First-principles data

orthorhombic Sn₃Fe₆Nb₂Ti [Immm, orthorhombic] was studied in DFT (r2SCAN), where its maximum magnetic moment on an individual atom equals 2.14 Bohr magnetons, its magnetisation μ0M equals 0.00 T and its Fermi-level spin polarization magnitude equals 0.00 %.

Within r2SCAN+rVV10, tetragonal Bi₂NbSb [P4/nmm, tetragonal] (remark: the magnetic order is undecided) is found to have a maximum magnetic moment on an individual atom of 0.29 Bohr magnetons, a magnetisation μ0M of 0.04 T, a Fermi-level spin polarization magnitude of 14 % and a magnetic energy difference ΔE = E_other − EFM (lowest-energy other order) of 0.0 meV per magnetic atom.